crystal & symmetry & case & method & remark & result \\
\hline
AlTiN$_2$ & I4$_1$/amd, no. 141 & interstitial S atom, ground-state site, S displaces host N from its site, NN shell 3 Al/3 Ti/2 N, ejected N off the lattice, S supplied by H$_2$S, H$_2$ released & r²SCAN & not checked against measurements; the small cell strains the interstitial, raising its energy & heat of solution without zero-point correction 6.43 eV; ZPE-corrected solution energy 6.37 eV \\
NbN & P$\bar{6}$m2, no. 187 & Sn on the Nb site & r²SCAN & not checked against measurements & dissolution energy of Sn with elemental bulk Sn and Nb as reference states 5.24 eV \\
IrSi & Pnma & Sn on Si's site & RPBE on r²SCAN geometries & not checked against measurements & dissolution energy of Sn with elemental bulk Sn and Si as reference states 1.43 eV \\
IrAl & Pm-3m & Cr on Ir's site & optB86b-vdW on r²SCAN geometries & not checked against measurements & dissolution energy of Cr with elemental bulk Cr and Ir as reference states 1.34 eV \\
an extra La atom in borosilicate glass with four B to 15 Si & - & charge 0, mean over cells' lowest sites & PBEsol on r²SCAN geometries & not checked against measurements; the glass is a bond-switching model & incorporation energy with respect to bulk La 0.49 eV; formation energy with μ_La set to the energy of an isolated La atom -4.26 eV \\
HfB$_2$ & P6/mmm, no. 191 & Ag on the Hf site, chemical potentials bounded by the elemental phases or spontaneous vacancy formation, competing compounds not considered & optB86b-vdW on r²SCAN geometries & not checked against measurements; may not be converged with the cell's size & Ag impurity formation energy in the Hf-rich limit, referenced to bulk Ag 5.88 eV; Ag impurity formation energy in the B-rich limit, referenced to bulk Ag 2.76 eV \\
NbAl3 & I4/mmm & interstitial Cl, most stable site, Cl next to 5 Al and 1 Nb, Cl taken from HCl with release of H2 & r²SCAN & not checked against measurements & heat of solution without zero-point correction 6.16 eV; ZPE-corrected solution energy 6.17 eV \\
single Ir interstitial in H-free a-SiOC containing 9% C & - & q = +1, midgap Fermi level, mean over the most stable site in each supercell & r²SCAN & not checked against measurements; the glass is a bond-switching model & incorporation energy with respect to bulk Ir 3.77 eV; formation energy with μ_Ir set to the energy of an isolated Ir atom -3.33 eV \\